Calculated properties

1. hexagonal BaHSI in P63mc, neutral V_{H} defect, 32-atom cell: DFT-PBEsol total spin magnetic moment of the cell 1 μ_B
2. monoclinic CsCOF3 in P21/c, Al_{C} defect, 12.5% Al: DFT-PBEsol calculated widest band gap in the vicinity of the Fermi level 5.410 eV, calculated gap between the highest occupied and lowest unoccupied levels 0.567 eV
3. orthorhombic niobium iron boride NbFe4B2 in Cmmm: HSE12s average DOS within approximately ±0.2 eV of the Fermi level 0.382 states/eV per atom
4. monoclinic titanium tantalum oxide TiTaO4 in P2/c, (0 0 1)-oriented surface, 7.5 Å film: DFT-HSE06 largest atomic spin magnetic moment 0.761 μ_B
5. tetragonal beryllium mercury telluride BeHg4Te5 in I-4: OFR2 (remark: doubtful: it includes the strain energy of another functional's geometry) ΔEf -0.21 eV per atom
6. rhombohedral PuLa2B6C3 in R-3m: SOGGA (remark: not the ground state) calculated Eg 0.00 eV
7. orthorhombic Ti3GeN in Cmcm, neutral V_{Ti} defect (15-fold site), 30-atom cell: DFT-r2SCAN maximum host-atom displacement Δr_max 0.140 Å
8. orthorhombic VRb2Cl3F in Immm, (1 0 0)-oriented surface, 4.2 Å film: AM05 (remark: not the ground state) largest atomic spin magnetic moment 2.756 μ_B